First-principles data

clean (0001) facet of Ru, HfI4 adsorbed on a full inhibitor layer of ethanol (bound by EtOH → C2H5O* + ½ H2; 5.7 per nm²), 1.57 nm² periodic slab model by transition-state theory on r2SCAN+rVV10 (remark: not checked against measurements; it binds more strongly between the inhibitors; rates may be too high at low temperature; with estimated vibrations) -> log10[k_des,mol (s⁻¹)] at 150 °C 12.3
amorphous Al2O3 surface with an OH density of 7.2 nm⁻², tricarbonyl(trimethylenemethane)ruthenium adsorbed on a full inhibitor layer of butylphosphonic acid (bound by BuPO3H2 + OH* → PC4H10O3* + H2O; 5.4 per nm²), 1.11 nm² periodic slab model by transition-state theory on HSE06-D3(BJ)//r2SCAN+rVV10 (remark: not checked against measurements; one patch of a glass that a learned potential made; the reference layer relaxed to a lower form; the slab has a lower form; with estimated vibrations) -> log10[k_des,mol (s⁻¹)] at 150 °C 12.5
amorphous TiO2 surface with an OH density of 4.1 nm⁻², tetrakis(dimethylamido)hafnium adsorbed on a full inhibitor layer of 3-hexyne (bound by hexyne + H* → C6H11*; 2.7 per nm²), 1.46 nm² periodic slab model by transition-state theory on HSE06-D3(BJ)//r2SCAN+rVV10 (remark: not checked against measurements; one patch of a glass that a learned potential made; with estimated vibrations) -> log10[k_des,mol (s⁻¹)] at 150 °C 12.3
TiN(111) capped by 1 ML O in the next-layer N positions, with one in three O bearing H, inhibitor layer of butylphosphonic acid (bound by BuPO3H2 → BuPO3H2*), in-plane cell area 1.62 nm², areal density of 0.6 molecules/nm² by transition-state theory on optB88-vdW//r2SCAN+rVV10 (remark: r2SCAN+rVV10 missed its lab check on layers' densities and losses) -> log10[k_des,mol (s⁻¹)] at 150 °C 0.4, log10[k_des,mol (s⁻¹)] at 250 °C 4.1, log10[k_des,mol (s⁻¹)] at 350 °C 6.6, log10[k_des,mol (s⁻¹)] at 450 °C 8.4
amorphous SiO2 with 4.1 OH per nm², bis(tert-butylimido)bis(dimethylamido)molybdenum adsorbed on a full inhibitor layer of (dimethylamino)trimethylsilane (bound by SiMe3(NMe2) + H* → SiC3H9* + C2H7N; 2.8 per nm²), 1.45 nm² cell by transition-state theory on ωB97M-V//r2SCAN+rVV10 (remark: not checked against measurements; one patch of a glass that a learned potential made; the slab has a lower form; with estimated vibrations) -> log10[k_des,mol (s⁻¹)] at 150 °C 11.2, log10[k_des,mol (s⁻¹)] at 250 °C 12.8
β-Si3N4(0001) with 6.0 OH and 6.0 NH per nm², carrying the product of O-H* + MoO2Br2 → O-MoO2Br* + HBr, H2 adsorbed, 1.50 nm² periodic slab model by transition-state theory on optB88-vdW//r2SCAN+rVV10 (remark: not checked against measurements; the reference surface relaxed to a lower form; the slab has a lower form) -> log10[k_des,mol (s⁻¹)] at 350 °C 13.1, log10[k_des,mol (s⁻¹)] at 450 °C 13.1
clean (110) facet of W, tetrakis(dimethylamido)hafnium adsorbed on a full inhibitor layer of butylamine (bound by BuNH2 → C4H10N* + ½ H2; 6.1 per nm²), 1.48 nm² periodic slab model by transition-state theory on optB88-vdW//r2SCAN+rVV10 (remark: not checked against measurements; with estimated vibrations) -> log10[k_des,mol (s⁻¹)] at 150 °C 11.1, log10[k_des,mol (s⁻¹)] at 250 °C 12.7
amorphous HfO2 with 6.7 OH per nm², tricarbonyl(trimethylenemethane)ruthenium adsorbed on a full inhibitor layer of acetic acid (bound by AcOH + OH* → C2H3O2* + H2O; 6.7 per nm²), less one molecule per cell,, 1.19 nm² cell by transition-state theory on HSE06-D3(BJ)//r2SCAN+rVV10 (remark: not checked against measurements; one patch of a glass that a learned potential made; with estimated vibrations) -> log10[k_des,mol (s⁻¹)] at 150 °C 12.3
amorphous MoO3 with 4.1 OH per nm² (a model of molybdenum's native oxide), HfCl4 adsorbed on a full inhibitor layer of butanethiol (bound by BuSH + OH* → C4H9S* + H2O; 4.1 per nm²), 1.46 nm² cell by transition-state theory on HSE06-D3(BJ)//r2SCAN+rVV10 (remark: not checked against measurements; one patch of a glass that a learned potential made; with estimated vibrations) -> log10[k_des,mol (s⁻¹)] at 150 °C 12.7
clean (111) facet of Cu, (cyclopentadienyl)tris(dimethylamido)hafnium adsorbed on a full inhibitor layer of 3-hexyne (bound by hexyne → C6H9* + ½ H2; 2.7 per nm²), 1.48 nm² periodic slab model by transition-state theory on rev-vdW-DF2//r2SCAN+rVV10 (remark: not checked against measurements; the inhibitors move aside, over an unknown barrier; with estimated vibrations) -> log10[k_des,mol (s⁻¹)] at 150 °C 11.8
H-passivated 4H-SiC(0001) with one H atom per top-layer Si, MoOCl4 adsorbed, 0.98 nm² periodic slab model by transition-state theory on HSE06-D3(BJ)//r2SCAN+rVV10 (remark: not checked against measurements; an electron probably moves on adsorption; on the hexagonally stacked one of this polytype's two terraces) -> log10[k_des,mol (s⁻¹)] at 150 °C 10.1, log10[k_des,mol (s⁻¹)] at 250 °C 11.3, log10[k_des,mol (s⁻¹)] at 350 °C 12.1, log10[k_des,mol (s⁻¹)] at 450 °C 12.7
Ge(100)-(2×1) with H-Ge-Ge-H surface dimers (one H per dimer atom), Ge2H6 adsorbed, 1.28 nm² periodic slab model by transition-state theory on HSE06-D3(BJ)//r2SCAN+rVV10 (remark: not checked against measurements) -> log10[k_des,mol (s⁻¹)] at 150 °C 10.2, log10[k_des,mol (s⁻¹)] at 250 °C 11.3, log10[k_des,mol (s⁻¹)] at 350 °C 12.0, log10[k_des,mol (s⁻¹)] at 450 °C 12.5